Calculated properties

rutile TiO2 with 4 Ta for Ti and 1 Ti vacancy in 12 formula units, lowest arrangement found, stress-free, space group P1, the ideal rutile cell's axes a ≤ b / DFT-PBEsol (remark: the same calculation in r2SCAN+rVV10 missed its lab check; the rutile cell can't hold a distortion that may lower it; functionals disagree on whether it's polar; the cell is polar, so this may be a frozen ferroelectric's response; undoped rutile TiO2 comes out much too soft) / soft-mode wavenumber along a: 36 cm⁻¹ / b-axis soft-mode frequency: 26 cm⁻¹ / ω$_{soft}$ (E ∥ c): 26 cm⁻¹ / soft-mode fraction of the ionic dielectric tensor component ε$_{ion}$,aa: 0.33 / soft-mode fraction of the ionic dielectric constant along b: 0.12 / relative contribution of the soft mode to the lattice dielectric constant along c: 0.77
perovskite SrTiO$_3$ supercell of 4 formula units with 1 Sr replaced by Bi and another 1 by Li, Pm-symmetry configuration, lowest in energy of those found, stress σ = 0, pseudocubic directions with c ≥ b ≥ a / DFT-PBEsol (remark: the same calculation in r2SCAN+rVV10 missed its lab check; the cell is polar, so this may be a frozen ferroelectric's response; omits the quantum motion that keeps real SrTiO3 non-polar) / soft-mode wavenumber along a: 88 cm⁻¹ / b-axis soft-mode frequency: 82 cm⁻¹ / ω$_{soft}$ (E ∥ c): 82 cm⁻¹ / soft-mode fraction of the ionic dielectric tensor component ε$_{ion}$,aa: 0.20 / soft-mode fraction of the ionic dielectric constant along b: 0.21 / relative contribution of the soft mode to the lattice dielectric constant along c: 0.24
a (001) superlattice of rutile TiO2 and SiO2, 3 and 1 cation planes in turn, stress-free, space group Amm2, the ideal rutile cell's axes a ≤ b / DFT-PBEsol (remark: the same calculation in r2SCAN+rVV10 missed its lab check; the cell is polar, so this may be a frozen ferroelectric's response; undoped rutile TiO2 comes out much too soft) / soft-mode wavenumber along a: 197 cm⁻¹ / b-axis soft-mode frequency: 197 cm⁻¹ / ω$_{soft}$ (E ∥ c): 134 cm⁻¹ / soft-mode fraction of the ionic dielectric tensor component ε$_{ion}$,aa: 0.24 / soft-mode fraction of the ionic dielectric constant along b: 0.24 / relative contribution of the soft mode to the lattice dielectric constant along c: 0.67
perovskite-structured BaTiO$_3$, (110) film, -2% biaxial epitaxial strain, Amm2, a$_{pc}$ ≤ b$_{pc}$ / r2SCAN+rVV10 (remark: this method missed its lab check; the cell is polar, so this may be a frozen ferroelectric's response; r2SCAN+rVV10 missed a lab check of how strain shifts anatase's soft mode) / soft-mode wavenumber along a: 199 cm⁻¹ / b-axis soft-mode frequency: 199 cm⁻¹ / ω$_{soft}$ (E ∥ c): 96 cm⁻¹ / soft-mode fraction of the ionic dielectric tensor component ε$_{ion}$,aa: 0.11 / soft-mode fraction of the ionic dielectric constant along b: 0.11 / relative contribution of the soft mode to the lattice dielectric constant along c: 0.99
perovskite SrTiO3 with 4 Ba for Sr in 8 formula units, one quasi-random cell, (110) film at +2% biaxial strain, space group Cc, pseudocubic axes a ≤ b / r2SCAN+rVV10 (remark: this method missed its lab check; for one orientation of the dopants; the cell is polar, so this may be a frozen ferroelectric's response; r2SCAN+rVV10 missed a lab check of how strain shifts anatase's soft mode; omits the quantum motion that keeps real SrTiO3 non-polar) / soft-mode wavenumber along a: 139 cm⁻¹ / b-axis soft-mode frequency: 139 cm⁻¹ / ω$_{soft}$ (E ∥ c): 139 cm⁻¹ / soft-mode fraction of the ionic dielectric tensor component ε$_{ion}$,aa: 0.14 / soft-mode fraction of the ionic dielectric constant along b: 0.14 / relative contribution of the soft mode to the lattice dielectric constant along c: 0.15
perovskite CaTiO$_3$ with 1 Ca replaced by La and 1 Ti by Al in a supercell of 8 formula units, single SQS, zero stress, space group P1, pseudocubic axes with a ≤ b ≤ c / DFT-PBEsol (remark: the same calculation in r2SCAN+rVV10 missed its lab check; the cell is polar, so this may be a frozen ferroelectric's response) / soft-mode wavenumber along a: 45 cm⁻¹ / b-axis soft-mode frequency: 45 cm⁻¹ / ω$_{soft}$ (E ∥ c): 90 cm⁻¹ / soft-mode fraction of the ionic dielectric tensor component ε$_{ion}$,aa: 0.10 / soft-mode fraction of the ionic dielectric constant along b: 0.70 / relative contribution of the soft mode to the lattice dielectric constant along c: 0.21
rocksalt-structured MgO/BeO superlattice with (110) interfaces, 7 and 1 cation planes in turn, stress-free, space group Pm, pseudocubic axes a ≤ b / DFT-PBEsol (remark: the same calculation in r2SCAN+rVV10 missed its lab check) / soft-mode wavenumber along a: 401 cm⁻¹ / b-axis soft-mode frequency: 401 cm⁻¹ / ω$_{soft}$ (E ∥ c): 363 cm⁻¹ / soft-mode fraction of the ionic dielectric tensor component ε$_{ion}$,aa: 0.16 / soft-mode fraction of the ionic dielectric constant along b: 0.16 / relative contribution of the soft mode to the lattice dielectric constant along c: 0.13
rutile TiO$_2$, (101) epilayer on RhO$_2$ with no strain relaxation, P21/c structure, axes of the rutile prototype / DFT (LDA) (remark: the same calculation in r2SCAN+rVV10 missed its lab check; r2SCAN+rVV10 missed a lab check of how strain shifts anatase's soft mode; undoped rutile TiO2 comes out much too soft) / soft-mode wavenumber along a: 128 cm⁻¹ / b-axis soft-mode frequency: 162 cm⁻¹ / ω$_{soft}$ (E ∥ c): 128 cm⁻¹ / soft-mode fraction of the ionic dielectric tensor component ε$_{ion}$,aa: 0.82 / soft-mode fraction of the ionic dielectric constant along b: 0.91 / relative contribution of the soft mode to the lattice dielectric constant along c: 0.32